Calculated properties

Calculations on initially clean Si(111)-(2×2) adatom–rest-atom surface after adsorption of 3.9 F atoms per nm² (1.53 nm² supercell) with r2SCAN+rVV10 (remark: from a provisional projection) yield an initial mean ICOHP of intact Si–Si backbonds, surface Si later bonded to 1 added F of -4.62 eV and a mean ICOHP of the intact Si–Si back bonds after modification, for surface Si bonded to 1 added F of -4.65 eV.